First-principles data

According to r²SCAN with semicore states, a Ga atom (bonded to 5 O at 1.87 to 2.07 Å) in amorphous In-Ga-Zn oxide (In:Ga:Zn = 1:4:1) (defect-free, quenched sample 4) (remark: such values missed their lab check; a learned potential made the glass) has a C_Q(⁷¹Ga) of -19.9 MHz.
According to LAK on r²SCAN geometries, a Ga atom (bonded to 4 O at 1.84 to 1.87 Å) in a-GaZnO (Ga:Zn = 1:2) (defect-free, quenched sample 4) (remark: such values missed their lab check; a learned potential made the glass) has a C_Q(⁷¹Ga) of 9.9 MHz.
At the LAK on r²SCAN geometries level, a Ga atom (bonded to 4 O at 1.79 to 1.91 Å) (the lower in coupling of 2 such) in amorphous Ga-Zn oxide (Ga:Zn = 2:1) (defect-free, quenched sample 7) (remark: such values missed their lab check; a learned potential made the glass) shows a C_Q(⁷¹Ga) of -18.1 MHz.
According to LAK on r²SCAN geometries, a Ga atom (bonded to 4 O at 1.83 to 1.87 Å) (the 2nd highest in coupling of 3 such) in a-GaZnO (Ga:Zn = 5:1) (defect-free, quenched sample 7) (remark: such values missed their lab check; a learned potential made the glass) has a C_Q(⁷¹Ga) of -8.7 MHz.